Compound, System, Functional, Remark, Pristine-wall migration barrier for the same area of wall [eV]
N in place of O at the head-to-tail 90° domain wall on (101) in tetragonal PbTiO3, "charge -1, defect at (0.5, 0.5, 0) of the non-polar parent's cell, one defect per 89 Å² of wall", PBEsol on r2SCAN+rVV10 geometries, not checked against measurements; a lower bound, 0.047
a proton bound to O at the 180° domain wall on (110) in tetragonal PbTiO3, "with a and b clamped to SrTiO3, charge +1, defect at (0.5, 0.5, 0) of the non-polar parent's cell, one defect per 91 Å² of wall", HSE06 on r2SCAN+rVV10 geometries, not checked against measurements; may not be converged with the cell's length, 0.432
In-for-Zn substitution at the (21-30) 180° domain wall of wurtzite-structure ZnO, "an IDB* broken by a kink at every 2.5 cells, which steps forward by shifting these kinks along, carrying one defect of charge +1 on every 89 Å² of wall", r2SCAN+rVV10, not checked against measurements, 0.491